HSE12s gives PbPO2Br (I4mm) a calculated minimum direct energy gap of 1.932 eV.

r2SCAN predicts that Zn3Ag2Sc3 (P-62m) (remark: doubtful: the k-mesh, or the interpolation on it, may be too coarse) has an a-axis lattice constant of 6.880 Å and a c of 3.699 Å.

r2SCAN predicts that ZnSrBaF6 (Imm2) has a lowest zone-center optical phonon frequency (negative if imaginary) of -134.0 cm⁻¹, an average high-frequency dielectric constant of 2.371 and a n_avg (long-wavelength limit, mean over directions) of 1.540.

Stillinger-Weber (force field) gives Zn4SSe2Te (P-4m2) a lowest zone-center optical phonon frequency (negative if imaginary) of 75.62 cm⁻¹.

LDA gives AuScO2 (P63/mmc) ((0001) biaxial strain, ε = +0.5%) a calculated minimum direct energy gap of 1.889 eV.

r2SCAN gives Co3NiSi8 (Pm-3m) (+3% biaxial strain in the (110) plane) an average volume per atom of 13.0 Å³/atom.

r2SCAN predicts that InBAl3N5 (R3m) has a calculated minimum direct energy gap of 1.455 eV.

HSE06 predicts that Pt3Cd2Si (R-3m) (remark: without LO-TO splitting) has a highest optical phonon frequency at Γ of 317 cm⁻¹.

PBEsol gives Cr3WSb8 (P422) (-1.2% biaxial strain in the (110) plane) (remark: without LO-TO splitting) a highest optical phonon frequency at Γ of 241 cm⁻¹.

PET-OMat-S+D3(BJ) (machine-learned potential) gives wurtzite ZnS (P63mc) (+6.75% shear strain between [1-100] and [0001]) an E(ε) − E(0) of 7.753 meV/atom and a shear stress σ_s of 1.862 GPa.

DD-r2SCANH predicts that Cs2KAt3 (P-3m1) (on the lattice of Rb2KAt3) has a calculated band-gap energy of 5.44 eV.

TM gives LaRu2B2 (Fddd) an average volume per atom of 14.9 Å³/atom.